Formula	Space group	Method	Remark	Result
Sr2TaNbN2O4	No. 103	GLLB-SC	doubtful	hole conductivity effective mass (directional harmonic mean) 0.609 m0
ScAgSi2	P4/nmm	DFT (PBEsol)	-	mean atomic volume 16 Å³ per atom